DFT results

Crystal; Space group; Case; Theory; Remark; Result; experimental value
BaSrTiF6; P3m1, trigonal; -; r2SCAN+U; -; ΔH_f -3.86 eV/atom; -
vanadium dioxide; I41/amd, tetragonal; transition: Curie; HSE06 fit to orders; -; Curie-Weiss temperature from HSE06 energy mapping -7 K; VO2 (P42/mnm): Curie-Weiss temperature = -629 K (fit above the metal-insulator transition)
LaNiMn2N3; P212121, orthorhombic; -; DFT-r2SCAN; -; magnetic moment per atom 0.00 μB/atom; -
Ti7V17O56; P-1, triclinic; -; r2SCAN+U; -; compression modulus 20 GPa; -
Au2RuO6; C2/m, monoclinic; -; DFT-r2SCAN; -; ΔH_f -0.26 eV/atom; -
Y2MgO4; Fd-3m; -; DFT-r2SCAN; -; ΔH_f -3.43 eV/atom; -
Mg4CoFe10O20; C2/c, monoclinic; -; r2SCAN+U; -; ΔH_f -2.01 eV/atom; -
Co2Ni2PdAs; Cmcm, orthorhombic; -; DFT-r2SCAN; -; ΔH_f -0.13 eV/atom; -
CsFeMoO5; P21; -; DFT-r2SCAN; -; "mass density 3.47 g/cm^3; cohesive energy E_c 5.18 eV/atom"; -
Ti4Cr2Ge5; Ibam, orthorhombic; (100)-oriented surface; DFT-r2SCAN; -; work function φ 4.41 eV; -
La4CuP4O; R-3m, rhombohedral; -; r2SCAN+rVV10; -; ΔH_f -1.80 eV/atom; -
La2HfTcO7; C2221, orthorhombic; -; DFT-r2SCAN; -; "max. atomic moment 1.57 μB; μ_0M 0.00 T; energy by which FM order is favored over the best competing order -45 meV per magnetic atom"; -
AgSiTe2; P-1, triclinic; -; r2SCAN+rVV10; -; calculated smallest valence-to-conduction band separation at the same k-point 1.20 eV; -
MoCo; P21/m, monoclinic; -; DFT-PBEsol; -; ΔH_f 0.08 eV/atom; -
ScTe2; P-3m1, trigonal; -; r2SCAN+rVV10; -; "mass density 5.50 g/cm^3; cohesive energy E_c 4.12 eV/atom; total density of states (TDOS) at E_F 0.599 per eV per atom"; -
Cu3MgSi4O12; Pmc21, orthorhombic; -; r2SCAN+U; -; "max. atomic moment 0.74 μB; μ_0M 0.00 T; energy by which FM order is favored over the best competing order -2 meV per magnetic atom"; -
In2SnO5; C2/c; -; r2SCAN+rVV10; -; ΔH_f -1.89 eV/atom; -
Mn3NiC; Pm-3m; -; DFT-r2SCAN; -; "mass density 6.63 g/cm^3; E_compound − E_competing phases 133 meV atom⁻¹; cohesive energy E_c 4.42 eV/atom; total density of states (TDOS) at E_F 0.49 per eV per atom"; -
ordered Sr0.25Ca0.75CrO2; P4/mmm, tetragonal; -; r2SCAN+U; -; compression modulus 127 GPa; -
AlO(NO3); P63/m, hexagonal; -; DFT-r2SCAN; -; calculated band-gap energy 3.82 eV; -
Fe4Al2O9; P-3c1, trigonal; -; DFT-HSE06; -; volume per atom 9.5 A^3/atom; -
RhAs4; P21/c, monoclinic; -; r2SCAN+rVV10; -; "mass density 7.09 g/cm^3; E_compound − E_competing phases 99 meV atom⁻¹; cohesive energy E_c 3.91 eV/atom; total density of states (TDOS) at E_F 0.19 per eV per atom"; -
spinel zinc thiochromite; Fd-3m, cubic; -; DFT-r2SCAN; -; "G 47 GPa; modulus of elasticity 121 GPa"; -
post-aragonite calcium carbonate; Pmmn, orthorhombic; -; DD-r2SCANH; -; calculated band-gap energy 8.37 eV; -
Ti4MoAl; P3m1, trigonal; -; DFT-PBEsol; -; "G 50.5 GPa; modulus of elasticity 135 GPa"; -
WC-type vanadium mononitride; P-6m2, hexagonal; -; DFT-r2SCAN; -; "mass density 6.35 g/cm^3; E_compound − E_competing phases -187 meV atom⁻¹; cohesive energy E_c 6.07 eV/atom; total density of states (TDOS) at E_F 0.10 per eV per atom"; "VN (NaCl type, Fm-3m): cohesive energy = 6.24 eV per atom; VN (face-centred cubic, Fm-3m): density = 6.13 g/cm³"
PaFe2Al; Fm-3m, cubic; -; DFT-r2SCAN; -; magnetic moment per atom 0.99 μB/atom; -
TaMn7Ni8As8; Pmm2, orthorhombic; -; DFT-r2SCAN; -; magnetic moment per atom 1.25 μB/atom; -
CeNb2Sb4; P21/m; -; r2SCAN+rVV10; -; "max. atomic moment 0.97 μB; μ_0M 0.00 T; absolute value of the spin polarization at E_F 0.00 %"; -
Ru3Au5; Cmcm, orthorhombic; -; DFT-r2SCAN; the magnetic order is undecided; magnetic moment per atom 0.00 μB/atom; -
Cu4MoO5; Cm; no spin; DFT-r2SCAN; -; ΔH_f -1.11 eV/atom; -
DyAl2PBr6; Cmcm; -; r2SCAN+rVV10; -; volume per atom 33.8 A^3/atom; -